Calculated properties

1. ordered CdS0.6Se0.2Te0.2 (R3m, No. 160): Stillinger-Weber (force field) bulk elastic modulus 55 GPa
2. Co2NiCu2 (P3m1): PET-OMat-S (machine-learned potential) bulk elastic modulus 168 GPa
3. Ta2VC3 (Immm): PET-MAD-S 1.6 (machine-learned potential) bulk elastic modulus 249 GPa
4. SnGe2S2O4 (P1): MACE-MPA-0+D3(BJ) (machine-learned potential) bulk elastic modulus 37 GPa
5. GaAlBi2 (P3m1): optB88-vdW bulk elastic modulus 37 GPa
6. NbO6Pb2Zr (P4/m, No. 83): MACE-MPA-0 (machine-learned potential) bulk elastic modulus 147 GPa
7. Mg2N6Si3Zn (Cm, No. 8): PET-OMAD-S+D3(BJ) (machine-learned potential) bulk elastic modulus 171 GPa
8. α-quartz germanium dioxide (P3121, No. 152): DFT-PBE bulk elastic modulus 38 GPa [experiment: bulk modulus = 39.1 GPa (quartz structure, isothermal, neutron diffraction compression)]
9. MoSiC2 (P3m1): PET-OMAD-S (machine-learned potential) bulk elastic modulus 217 GPa
10. Mg2Zn3CdO6 (Cm): SevenNet-l3i5 (machine-learned potential) bulk elastic modulus 117 GPa
11. Hf2N4Zr (Fd-3m, No. 227): PET-MAD-S 1.6 (machine-learned potential) bulk elastic modulus 224 GPa
12. CGe6Si3 (Cm, No. 8): PET-OMat-S (machine-learned potential) bulk elastic modulus 77 GPa
13. LiNaSe (F-43m, No. 216): DFT-PBE bulk elastic modulus 28 GPa
14. NaSSeY (Cm, No. 8): SevenNet-0 (machine-learned potential) bulk elastic modulus 41 GPa
15. ordered Sn0.5Si2Ge0.5C2 (Cm, No. 8): PET-OMAD-S (machine-learned potential) bulk elastic modulus 158 GPa
16. As5Ga6N (P31m, No. 157): DFT-PBEsol bulk elastic modulus 80 GPa
17. ordered Ta0.5Nb0.5N (Imm2, No. 44): PET-MAD-S 1.6 (machine-learned potential) bulk elastic modulus 272 GPa
18. ordered Sn1.5Si0.5GeN4 (Pm, No. 6): MACE-MPA-0+D3(BJ) (machine-learned potential) bulk elastic modulus 156 GPa
19. AuCuNa6O4 (Cmmm, No. 65): DFT-PBE bulk elastic modulus 39 GPa
20. GeInO7ScSi (P1, No. 1): SevenNet-l3i5 (machine-learned potential) bulk elastic modulus 139 GPa
21. La4OS5 (Cm, No. 8): DFT-PBE bulk elastic modulus 62 GPa
22. InGaAl2O6 (R3): MACE-MPA-0 (machine-learned potential) bulk elastic modulus 195 GPa
23. Hg2Te3Zn (Imm2, No. 44): DFT-PBE bulk elastic modulus 37 GPa
24. ordered Zr0.25Ti0.75Li (I4mm, No. 107): PW91 bulk elastic modulus 35 GPa